DFT results

r²SCAN+rVV10 run on Tl2AcNpSe4 (P2/m) finished: mean atoms-in-molecules (AIM) charge on Tl = 0.55 e, mean atoms-in-molecules (AIM) charge on Ac = 1.97 e, mean atoms-in-molecules (AIM) charge on Np = 1.79 e, mean atoms-in-molecules (AIM) charge on Se = -1.22 e
HSE run on MnAlSiO5 (No. 58) finished: maximum absolute local magnetic moment on Mn (atomic-sphere integration) = 3.26 Bohr magnetons
r²SCAN+rVV10 run on NaAgPb2Cl6 (No. 146) finished: conduction-band density-of-states effective mass = 9.6 mₑ, conduction band effective density of states Nc at 300 K = 7.5e+20 cm^-3, energy separation to the next conduction band = 0.02 eV, effective mass of holes = 13 mₑ, DOS effective mass m*_DOS (holes) = 16 mₑ, valence band effective density of states Nv at 300 K = 1.6e+21 cm^-3
r²SCAN+rVV10 run on SrZn2Bi2 (No. 164) finished: absorption cross section per unit volume of a small sphere in water from 400 to 700 nm = 6.9 μm²/μm³, absorption cross section per unit volume of a small sphere in water from 700 to 1350 nm = 1.8 μm²/μm³
r²SCAN run on YTi3Fe8 (R3m) finished: Y-4d N(EF) per eV per Y atom = 0.31, Ti-3d N(EF) per eV per Ti atom = 0.56, Fe-3d N(EF) per eV per Fe atom = 0.43
r²SCAN+U shifted to the HSE06 gap run on Li3WF7 (R3m) finished: n(0) = 1.50, ε_inf = 2.25, refractive index at 589 nm = 1.51, long-wavelength refractive-index anisotropy = 0.003, birefringence (λ = 589 nm) = 0.002, Abbe number = 58
r²SCAN shifted to the HSE06 gap run on Na3RhF6 (P21/c) finished: n(0) = 1.50, ε_inf = 2.24, refractive index at 589 nm = 1.51, long-wavelength refractive-index anisotropy = 0.005, birefringence (λ = 589 nm) = 0.005, Abbe number = 56
r²SCAN run on PrPS4 (No. 142) finished: mean atoms-in-molecules (AIM) charge on Pr = 2.02 e, mean atoms-in-molecules (AIM) charge on P = 1.64 e, mean atoms-in-molecules (AIM) charge on S = -0.92 e